| compound | space group | case | method | remark | result | measured |
|---|---|---|---|---|---|---|
| Nb2Mn3Mo | R-3m | - | r²SCAN | doubtful | density 8.410 g/cm^3; mean NN distance 2.613 Å; unit cell dimension a 5.049 Å; lattice parameter c 11.98 Å; mean Mn-site bond distance (CN = 6) 2.507 Å | - |
| tetragonal HfCu₆Sb | P4/mmm | - | r²SCAN | - | density 9.958 g/cm^3; mean NN distance 2.661 Å; unit cell dimension a 4.071 Å; lattice parameter c 6.858 Å; mean Cu-site bond distance (CN = 12) 2.734 Å | - |
| trigonal PbGe₂SSe₂ | P3m1 | - | GGA-PBEsol | - | density 6.559 g/cm^3; mean NN distance 2.755 Å; unit cell dimension a 3.987 Å; lattice parameter c 19.96 Å; mean Pb-site bond distance (CN = 6) 3.005 Å | - |
| Sc5Ag4Sn | P4/mmm | - | r²SCAN | - | density 6.284 g/cm^3; mean NN distance 2.966 Å; unit cell dimension a 3.445 Å; lattice parameter c 17.26 Å; mean Sn-site bond distance (CN = 8) 3.089 Å | - |
| triclinic niobium(V) oxide (Nb₂O₅) | P-1 | - | HSE06+D3 | - | density 4.765 g/cm^3; mean NN distance 1.888 Å; unit cell dimension a 3.811 Å; cell parameter along the b axis 5.207 Å; lattice parameter c 5.565 Å; mean Nb-site bond distance (CN = 4) 1.935 Å | Nb2O5 (phase not stated): density = 4.47 g/cm³ (theoretical (fully dense)) |
| monoclinic La₄SnTe₄ | C2/m | - | r²SCAN | - | density 5.559 g/cm^3; mean NN distance 3.235 Å; unit cell dimension a 15.47 Å; cell parameter along the b axis 4.643 Å; lattice parameter c 11.41 Å; lattice angle β of the conventional cell 120.3 deg | - |
| orthorhombic Rb₂GeSb₂ | Ibam | - | HSE | - | density 3.964 g/cm^3; mean NN distance 3.092 Å; unit cell dimension a 7.695 Å; cell parameter along the b axis 14.75 Å; lattice parameter c 7.193 Å; mean Ge-site bond distance (CN = 4) 2.672 Å | - |
| ZnIn3AsSe4 | P1 | P1 order with 39% unlike pairs | HSE | - | density 5.221 g/cm^3; mean NN distance 2.550 Å; unit cell dimension a 7.193 Å; cell parameter along the b axis 7.222 Å; lattice parameter c 11.00 Å | - |